DFT results

ZnN4H8Cl2 (space group C2/m); r2SCAN+rVV10; shear modulus 17 GPa; Young's modulus 44 GPa
ThCu2BaS4 (space group No. 12), (10-1)-oriented surface; r²SCAN; surface energy 0.39 J/m2
TlMg7Zn6Te7Se7 (space group R3), (01-12) surface; r²SCAN; surface energy 0.44 J/m2
Hf2Ca3O7 (space group No. 36), (110)-oriented surface; r²SCAN; surface energy 1.25 J/m2
sapphire (Al2O3); r²SCAN; density 3.99 g/cm³; energy above competing phases -313 meV/atom; cohesive energy 6.45 eV/atom [measured: density 3.98 g/cm³ (corundum), cohesive energy 731 kcal/mol (corundum)]
Cs8HO3 (space group No. 166); r2SCAN+rVV10; magnetic moment 0.08 μB/atom
Ta5Ge4 (space group I4/m); r²SCAN; magnetic moment 0.00 μB/atom
Li2BaSi (space group Pmmn); r2SCAN+rVV10; density 3.04 g/cm³; energy above competing phases -21 meV/atom; cohesive energy 2.92 eV/atom; states at Fermi level 0.08 per eV per atom [measured: density 2.95 g/cm³ (experimental)]
beta-Mo2NdRbO8; r2SCAN+rVV10; formation energy -2.64 eV/atom
MoWO6 (space group No. 4), (001)-oriented surface; r²SCAN; surface energy 0.38 J/m2
BaSrGeO4 (space group P212121); r²SCAN; bulk modulus 79 GPa
ScMn4N5 (space group No. 156); r²SCAN; shear modulus 67 GPa; Young's modulus 178 GPa
Cu3Ti4TaO12 (space group P63/mcm); r²SCAN; bulk modulus 132 GPa
Zn2MgCl6 (space group No. 15); r2SCAN+rVV10; calculated band gap 4.62 eV
CaBe2N2 (space group I4/mcm); r2SCANh; magnetic moment 0.00 μB/atom
MgTl2O4 (space group No. 91); r²SCAN; bulk modulus 130 GPa
GaPt2Si (space group No. 11), slab: large; RPBE (remark: −0.53 eV on another face); adsorption energy of H by RPBE -0.21 eV
MgBF5 (space group No. 15), (010)-oriented surface; r2SCAN+rVV10; surface energy 0.49 J/m2
In11IrSi12Se36 (space group P321); HSE06+D3; formation energy -0.58 eV/atom
VNbB3 (space group No. 63); r²SCAN; shear modulus 232 GPa; Young's modulus 550 GPa
SrGeF6 (space group No. 148); DD-r2SCANH with spin-orbit coupling; excess of the least direct gap over the band gap by DD-r2SCANH 0.00 eV
scheelite SrWO4 (space group I41/a), (112) surface; r²SCAN; surface energy 0.64 J/m2
V2CuK2O8 (space group No. 18); r2SCAN+U (remark: the magnetic order is undecided); largest atomic moment 0.91 μB; magnetisation 0.06 T; lead of parallel spins over the best other order -1 meV per magnetic atom
K2H6C3(HCO3)2 (space group No. 15); r2SCAN+rVV10; magnetic moment 0.00 μB/atom